Simulation summary

Crystal & Symmetry & System & Theory & Remark & Energy of substitution [eV] \\
\hline
Heusler MnFe$_{2}$Si & - & Co-for-Si substitution (Co$_\text{Si}$), on 1 of 8 sublattice sites & vdW-DF2 & doubtful: it includes the strain energy of another functional's geometry & 1.6 \\
pyrochlore-type In$_{2}$Si$_{2}$O$_{7}$ & - & W-for-In substitution (W$_\text{In}$), on 1 of 8 sublattice sites & PBEsol & - & 2.2 \\
Ba2TiRuO6 & I4/mmm & La substituting for Ba, 1 in 6 & r2SCAN & - & -1.9 \\
monoclinic SbGaS$_{2}$Te & Cc, #9 & Bi-for-Te substitution (Bi$_\text{Te}$), on 1 of 6 sublattice sites & LDA & doubtful: it includes the strain energy of another functional's geometry & 0.8 \\
cubic antiperovskite Ba$_{3}$SnO & - & Cl-for-O substitution (Cl$_\text{O}$), on 1 of 8 sublattice sites & AM05 & doubtful: it includes the strain energy of another functional's geometry & 2.4 \\
rhombohedral V$_{2}$CS & R$\bar{3}$m, #166 & I-for-S substitution (I$_\text{S}$), on 1 of 7 sublattice sites & TM & doubtful: it includes the strain energy of another functional's geometry & 3.1 \\
rhombohedral Ca$_{2}$Rh$_{3}$Pt & R$\bar{3}$m, #166 & Ag-for-Rh substitution (Ag$_\text{Rh}$), on 1 of 12 sublattice sites & PET-OMat-S (machine-learned potential) & - & 0.3 \\
monoclinic CaAl$_{2}$O$_{4}$ & P2$_{1}$/m, #11 & Sn-for-Al substitution (Sn$_\text{Al}$) (site 1 of 2), on 1 of 8 sublattice sites & r2SCAN & - & 6.8 \\
monoclinic Ti$_{3}$Nb$_{3}$Ge$_{4}$ & C2, #5 & Sn-for-Ge substitution (Sn$_\text{Ge}$) (site 2 of 3), on 1 of 12 sublattice sites & r2SCAN & - & 1.6 \\
tetragonal ordered Hf$_{0.5}$Zr$_{0.5}$Ga$_{3}$ & P4/mmm, #123 & Al-for-Ga substitution (Al$_\text{Ga}$) (next to 8 Ga and 4 Hf), on 1 of 24 sublattice sites & PET-OMat-S (machine-learned potential) & - & 0.0 \\
AuAgS4 & P2/c & As substituting for S (site 1 of 2), 1 in 16 & r2SCAN & - & 0.6 \\
monoclinic GaAlPSb & Pm, #6 & Sn-for-Al substitution (Sn$_\text{Al}$) (site 1 of 3), on 1 of 12 sublattice sites & r2SCAN & - & 1.8 \\
tetragonal CuO & I4/m, #87 & Ag-for-Cu substitution (Ag$_\text{Cu}$), on 1 of 16 sublattice sites & TM & doubtful: it includes the strain energy of another functional's geometry & 0.8 \\
monoclinic Ag$_{4}$CdGe$_{2}$S$_{7}$ & Cc, #9 & Ni-for-Ag substitution (Ni$_\text{Ag}$) (site 4 of 4), on 1 of 8 sublattice sites & PBEsol & - & 0.3 \\
tetragonal SrMgPdSi$_{2}$ & I$\bar{4}$m2, #119 & Pt-for-Pd substitution (Pt$_\text{Pd}$), on 1 of 5 sublattice sites & HSE06 & doubtful: it includes the strain energy of another functional's geometry & -0.4 \\
rhombohedral IrCoNi$_{2}$Al$_{4}$ & R$\bar{3}$m, #166 & Pd-for-Ir substitution (Pd$_\text{Ir}$), on 1 of 4 sublattice sites & HSE06 & doubtful & 0.5 \\
tetragonal Hf$_{2}$Ge & I4/mcm, #140 & Cr-for-Hf substitution (Cr$_\text{Hf}$), on 1 of 16 sublattice sites & PET-OMat-S (machine-learned potential) & - & 2.0 \\
3R-MoS2 & R3m & I substituting for S (site 2 of 2), 1 in 32 & vdW-DF & doubtful: it includes the strain energy of another functional's geometry & 2.2 \\
Pb2AlTaO6 & R-3 & Ge substituting for Al, 1 in 4 & SevenNet-l3i5 (machine-learned potential) & - & 4.0 \\
hexagonal Ga$_{2}$S$_{3}$ & - & As-for-S substitution (As$_\text{S}$) (site 1 of 3), on 1 of 18 sublattice sites & PET-OMat-S+D3(BJ) (machine-learned potential) & - & 2.0 \\
chalcopyrite-type ZnSiP$_{2}$ & - & Cl-for-P substitution (Cl$_\text{P}$), on 1 of 16 sublattice sites & optB86b-vdW & doubtful: it includes the strain energy of another functional's geometry & 1.2 \\
hexagonal SrIrZn$_{2}$ & P6$_{3}$/mmc, #194 & Li-for-Zn substitution (Li$_\text{Zn}$), on 1 of 16 sublattice sites & PET-OMat-S (machine-learned potential) & - & 0.4 \\
TiAu4 & C2/m & Sn substituting for Au, 1 in 24 & r2SCAN+SOC & doubtful: it includes the strain energy of another functional's geometry & 1.4 \\
TiNb4C4 & I4/m & Si substituting for C, 1 in 16 & r2SCAN & - & 3.3 \\
delta-SrSiO$_{3}$ & - & Ba-for-Sr substitution (Ba$_\text{Sr}$) (site 3 of 3), on 1 of 6 sublattice sites & r2SCAN+rVV10 & - & -0.1 \\
tetragonal Sc$_{3}$Ru$_{2}$Ni & P4/mmm, #123 & Fe-for-Ni substitution (Fe$_\text{Ni}$), on 1 of 4 sublattice sites & r2SCAN+rVV10 & - & 1.2 \\
orthorhombic Mg$_{2}$Cd$_{4}$SeTe$_{5}$ & Pmm2, #25 & Cu-for-Mg substitution (Cu$_\text{Mg}$) (site 2 of 2), on 1 of 4 sublattice sites & r2SCAN & - & 2.6 \\
In2Ga3Sb5 & F222 & Se substituting for Sb (next to 4 In and 2 Sb), 1 in 15 & PET-MAD-S 1.6 (machine-learned potential) & - & -0.9 \\
monoclinic Cu$_{2}$HgSnSeTe$_{3}$ & Cm, #8 & S-for-Se substitution (S$_\text{Se}$), on 1 of 4 sublattice sites & r2SCAN & - & 0.0 \\
tetragonal MgCu$_{2}$SnSe$_{4}$ & I$\bar{4}$, #82 & Pb-for-Sn substitution (Pb$_\text{Sn}$), on 1 of 4 sublattice sites & HSE06 & - & 0.8 \\
BaScAgS2Se & Cmcm & Co substituting for Ag, 1 in 6 & HSE06 & doubtful: it includes the strain energy of another functional's geometry & -0.6 \\
La4Ge3 & I-43d & Si substituting for Ge, 1 in 12 & SCAN & doubtful: it includes the strain energy of another functional's geometry & 0.5 \\